With r2SCAN+rVV10, we obtain for Li7NbO6 (lithium niobium oxide) (space group P1, no. 1) a net spin moment of 0.00 μB/atom.
With DFT (r2SCAN), we obtain for Sc2Zn3Ge (space group Pmc21) an enthalpy of formation of -0.54 eV per atom.
With DD-r2SCANH with spin-orbit coupling, we obtain for paraelectric lithium metaniobate a lowest direct band-to-band transition energy minus band gap in DD-r2SCANH of 0.06 eV.
With DFT (r2SCAN), we obtain for CuGe24P6PdSi32 (space group P1, no. 1) a mean atomic volume of 20.7 Å³/atom.
With hybrid DFT (HSE06), we obtain for ScAlF6 (scandium aluminum fluoride) (space group Fm-3m, no. 225) a calculated electronic band gap of 9.22 eV.
Calculations on BaSr2PbF8 (barium strontium lead fluoride) (space group R-3m, no. 166) with DFT (r2SCAN) yield a shear modulus μ of 29 GPa and an elastic modulus (E) of 76 GPa.
Calculations on PtSc7B24O48 (space group P1) with DFT (r2SCAN) (remark: the magnetic order is undecided) yield a net spin moment of 0.01 μB/atom.
With r2SCAN+rVV10, we obtain for ScNb2B6 (scandium niobium boride) (space group P6/mmm, no. 191) a shear modulus μ of 232 GPa and an elastic modulus (E) of 537 GPa.